Simulation summary

r2SCAN+D3(BJ) run on Sb4Te4SeS (space group P2/m) finished: formation enthalpy = -0.2 eV per atom
RPA@PBEsol run on θ-Ni2Si (remark: doubtful: it includes the strain energy of another functional's geometry) finished: formation enthalpy = -0.4 eV per atom; vs lab value: Ni2Si (anti-PbCl2 type, low-temperature form, Pnma): formation enthalpy -132 kJ/mol (298 K)
PBEsol run on In2AlN2Sb (space group P3m1) finished: formation enthalpy = -0.2 eV per atom
PBEsol run on Al2SnSi3O11 (space group P1) (remark: doubtful: it includes the strain energy of another functional's geometry) finished: formation enthalpy = -2.6 eV per atom